DFT results

Calculations on a two-dimensional structure of InGaTe2 (2L, θ = 180°, Te atop Te) with PBE+D3(BJ) yield a lattice constant a of 4.177 Å, a mean distance to the nearest neighbour of 2.690 Å, a height between the outermost atoms of 14.71 Å and a spacing of the two layers' centres of 9.385 Å.
Calculations on a sheet of TiSe2 (two layers, parallel, Se over Ti) with PBE+D3(BJ) yield a lattice constant a of 3.444 Å, a mean distance to the nearest neighbour of 2.566 Å, a height between the outermost atoms of 9.452 Å and a spacing of the two layers' centres of 6.204 Å.
Calculations on a two-dimensional structure of LuTlPI (two monolayers stacked with a 180° twist, thallium above lutetium) with rev-vdW-DF2 yield a lattice constant a of 4.052 Å, a mean distance to the nearest neighbour of 2.862 Å, a height between the outermost atoms of 13.80 Å and a spacing of the two layers' centres of 8.600 Å.
With rev-vdW-DF2, we obtain for a two-dimensional structure of GeC (bilayer, 0° twist, C atop C) a lattice constant a of 3.228 Å, a mean distance to the nearest neighbour of 1.864 Å, a height between the outermost atoms of 4.132 Å and a spacing of the two layers' centres of 4.122 Å.